GW (G₀W₀@LDA) gives MgPbSSe (space group P3m1) a theoretical smallest direct gap of 2.441 eV.
GGA-PBEsol gives rhombohedral Mn2FeTe3 (manganese iron telluride) (space group R-3c) a net moment of 1.31 μB per atom.
PBE+D3(BJ) predicts that monoclinic ScTaP2Cl2 (space group P2/m) (at p = 4 GPa) has a density of 5.526 g/cm³, a mean distance to the nearest neighbour of 2.382 Å and a mean distance from the P site to its 6 nearest neighbours of 2.755 Å.
WC predicts that simple cubic Ge (space group Pm-3m) has a density of states within about 0.2 eV of the Fermi level of 0.485 states/eV per atom, a mean Fermi velocity of 14.12 10⁵ m/s, a shear modulus (Hill average) of 22.80 GPa, a Young's modulus (Hill average) of 61.95 GPa, an elastic constant C11 of 159.0 GPa and an elastic constant C12 of 29.76 GPa. Experimentally, Ge (Fd-3m) has a Young's modulus of 130 GPa. Experimentally, Ge (cubic, Fd-3m) has a shear modulus of 53.82 GPa (298 K).
rSCAN predicts that trigonal ZrHf2S4Se2 (space group P3m1) has a theoretical smallest direct gap of 1.487 eV.
rev-vdW-DF2 gives orthorhombic ordered HfSn0.5Ge0.5O4 (space group Cmmm) (+1.5% biaxial strain in (010), no Poisson relaxation) a hole mass (harmonic mean over directions) of 1.809 m_e.
GGA-PBEsol gives a sheet of MnTiCl6 (-1.2% biaxial strain in its plane) an electron affinity of 5.55 eV.
GGA-PBE predicts that monoclinic ZrGe2SiO8 (space group C2) ((001) in-plane biaxial strain of -1.5%) has a volume of 17.1 Å³ per atom.
r²SCAN gives Cs2AgSbBr6 double perovskite (space group Fm-3m) a volume of 35.4 Å³ per atom.
GGA-PBEsol predicts that trigonal Cu2AsBr (space group P3m1) (under uniaxial strain of +1.5% in the [11-20] direction) has a volume of 19.9 Å³ per atom.
DFT-LDA predicts that hexagonal MnNBr (space group P-6m2) (remark: not the ground state) has an energy of formation of -0.12 eV per atom.
DFT-LDA predicts that monoclinic BaTiO2S (space group Pm) has an energy of formation of -2.80 eV per atom.
HSE06@PBE predicts that trigonal ZnSiN2 (space group P3m1) (+1.6% [1-100] uniaxial strain, lateral dimensions fixed) has a theoretical band gap of 2.09 eV.
GGA-PBEsol predicts that Nb3CoNi4Si4 (space group Pm) has an energy of formation of -0.68 eV per atom.
MACE-MPA-0 (machine-learned potential) predicts that MgIn2SbP (space group P63mc) has a shear modulus (Hill average) of 14.58 GPa, a Young's modulus (Hill average) of 39.40 GPa, an elastic constant C11 of 60.64 GPa, an elastic constant C12 of 30.03 GPa, an elastic constant C13 of 37.02 GPa and an elastic constant C33 of 73.03 GPa.
MACE-MPA-0 (machine-learned potential) gives SrZnSeTe (space group R3m) a volume of 27.9 Å³ per atom.
PBE+D3(BJ) gives trigonal TlIn2P3 (thallium indium phosphide) (space group P3m1) (under uniaxial strain of +3% in the [1-100] direction) an energy relative to the unstrained cell of 5.542 meV/atom and a uniaxial stress, positive in tension of 2.302 GPa.
PBE+D3(BJ) gives BeHgZn6S8 (space group P3m1) a hole mass (harmonic mean over directions) of 0.763 m_e.
GGA-PBE predicts that a freestanding sheet of ordered WS1.5Se0.5 (strained +1% along both in-plane axes) has a theoretical smallest direct gap of 1.614 eV.
WC predicts that a freestanding sheet of ordered PbS0.5Se0.5 (remark: doubtful) has an ionization potential of 4.40 eV.
GGA-PBE predicts that α-CdSO4 (space group Pmn21) ((100) in-plane biaxial strain of +2%) has an energy relative to the unstrained cell of 1.155 meV/atom and a mean in-plane stress, positive in tension of 1.026 GPa.
PBE+D3(BJ) predicts that trigonal ordered In0.25Ga0.75Te0.25Se0.75 (space group P3m1) ((0001) in-plane biaxial strain of -0.8%) has a volume of 26.8 Å³ per atom.
r²SCAN predicts that rocksalt VO has a theoretical band gap of 0.00 eV.
DFT-LDA predicts that PtCd2Zn (space group P4/mmm) (-1% uniaxial strain along [001]) (remark: doubtful) has an energy relative to the unstrained cell of 0.098 meV/atom.